Computed values

r2SCAN+rVV10 predicts that CIPS (CuInP2S6) [Cc] has an average electron effective mass of 0.36 m0.

r2SCAN+rVV10 gives RbSeH·H2O [No. 36] an average electron effective mass of 0.38 m0.

r2SCAN+rVV10 predicts that Pb4MgSe5 [R-3m] has an average electron effective mass of 0.25 m0.

r2SCAN+rVV10 gives Ba2Sn3Sb6 [Pnma] an average electron effective mass of 0.35 m0.

r2SCAN+rVV10 gives C6H11Cl5OZr [No. 2] an average electron effective mass of 8.50 m0.

r²SCAN gives Ba2(O2)F6 [No. 2] an average electron effective mass of 18.00 m0.

r2SCAN+rVV10 gives K2TlAsBr6 [R3] an average electron effective mass of 0.65 m0.

r²SCAN predicts that InGaWO6 [No. 163] has an average electron effective mass of 1.50 m0.

r2SCAN+rVV10 gives Rb2Th2S5 [No. 64] an average electron effective mass of 0.80 m0.

r²SCAN predicts that PtRhSbO6 [No. 163] has an average electron effective mass of 1.30 m0.

r2SCAN+rVV10 predicts that C4H10Cl2N6O4Zn [No. 14] has an average electron effective mass of 3.50 m0.

r²SCAN gives AmTiO3Cl [C2/m] an average electron effective mass of 4.60 m0.

r2SCAN+U predicts that HgMn(SeO4)2 [C2/m] has an average electron effective mass of 0.48 m0.

r²SCAN predicts that orthorhombic Sr2Si [Pnma] has an average electron effective mass of 0.29 m0.

r2SCAN+rVV10 predicts that C12H12N10O10S2Zn [No. 2] has an average electron effective mass of 5.10 m0.

r2SCAN+rVV10 predicts that RbCuAuCl6 [No. 1] has an average electron effective mass of 13.00 m0.

r²SCAN gives Ca4PbSn [No. 123] an average electron effective mass of 0.46 m0.

r²SCAN predicts that Nowotny–Juza LiCdAs has an average electron effective mass of 0.05 m0.

r2SCAN+U gives Rb2UI4Cl2 [No. 12] an average electron effective mass of 18.00 m0.

r2SCAN+rVV10 predicts that CuAlCl5 [C2/c] has an average electron effective mass of 2.70 m0.

r2SCAN+rVV10 predicts that Cs2PdI3Br [No. 38] has an average electron effective mass of 0.78 m0.

r2SCAN+rVV10 gives RbCeSnSe3 [No. 11] an average electron effective mass of 0.43 m0.

r2SCAN+rVV10 predicts that Na3Sc2SbTe6 [No. 12] has an average electron effective mass of 1.60 m0.

r2SCAN+rVV10 predicts that nickel gallium sulfide [No. 164] has an average electron effective mass of 1.80 m0.

r2SCAN+rVV10 gives RbTlMnSe2 [No. 12] an average electron effective mass of 0.66 m0.

r2SCAN+U predicts that CaFe5O7 [No. 11] has an average electron effective mass of 3.00 m0.

r²SCAN predicts that RbZn(HSeO3)2Br [P2/c] has an average electron effective mass of 1.40 m0.

r2SCAN+rVV10 gives CH6N6O5 [No. 2] an average electron effective mass of 19.00 m0.

r2SCAN+rVV10 gives PbSn3Cl8 [No. 221] an average electron effective mass of 0.48 m0.

r2SCAN+U gives CaU2O6 [Immm] an average electron effective mass of 2.00 m0.

r2SCAN+rVV10 gives C8H18N4O4 [P21/c] an average electron effective mass of 4.60 m0.

r2SCAN+U predicts that CsMnSn3O8 [No. 1] has an average electron effective mass of 0.39 m0.